DFT results

Within rev-vdW-DF2, AlPSe3 (R-3, no. 148) (using the FePSe3 cell parameters) (remark: doubtful: it relaxed to a cell whose proportions differ from the given one's by over 8%) is found to have a density of states within about 0.2 eV of the Fermi level of 0.387 states/eV per atom.
Co2NF (P-4m2, no. 115) (external pressure of 5 GPa) was studied in DFT (LDA), where its density of states within about 0.2 eV of the Fermi level equals 0.443 states/eV per atom and its mean Fermi velocity equals 1.932 10⁵ m/s.
VWO4 (Cmmm, no. 65) (+1% strain applied along the [010] axis) was studied in DFT-r2SCAN, where its density of states within about 0.2 eV of the Fermi level equals 0.273 states/eV per atom, its spin polarisation near the Fermi level equals 74.44 % and its largest spin moment on one atom equals 1.767 μB.
PbSiBiSb (R3m) was studied in rVV10, where its density of states within about 0.2 eV of the Fermi level equals 0.353 states/eV per atom and its mean Fermi velocity equals 9.321 10⁵ m/s.